Computed values

GFN1-xTB (tight binding) gives Ge₂C₃ in R3m (at 6 GPa) a volume per atom of 10.7 Å^3/atom.
Experimentally, unstrained InGaZnO4 (amorphous) has an electron mass of 0.34 m_e. DFT-PBE predicts that InGaZnO4 in R3m (-0.8% biaxial strain in the (0001) plane) has an effective mass of electrons of 0.18 m0.
GW (G0W0@PBE) gives ScAlN2 in P4/mmm a calculated minimum direct band gap of 1.921 eV.
DFT-PBEsol gives ZrNiGeSi in Pm an electronic density of states near the Fermi level (within about 0.2 eV) of 0.550 states/eV per atom.